When thermal ALD of Ir on Ir(111) from Ir(CH2CHCHCH2)Cp, then (CH3)3CNH2 (doses: 10 Pa for 2 s then 100 Pa for 10 s, with 5 s purges) is calculated with a mean-field microkinetic model on rev-vdW-DF2 (worse than guessing on published processes) (remark: this model missed its lab check; the model has no sink for the precursor's carbon, so any that stays limits growth; no growth of Ir, with solid C favoured; that may be false, as this functional puts deposition too far uphill; not yet steady), the net Ir atom uptake per ALD cycle at 100 °C is 0.0056 atoms/nm².